| compound | symmetry | functional | remark | structural energy difference relative to the Fm-3m form [meV/atom] |
|---|---|---|---|---|
| Sr2AuSb | #38 | r2SCAN+D3(BJ) | doubtful: it includes the strain energy of another functional's geometry | 50.31 |
| Y2ZnAl | #123 | LDA | doubtful: it includes the strain energy of another functional's geometry | -7.21 |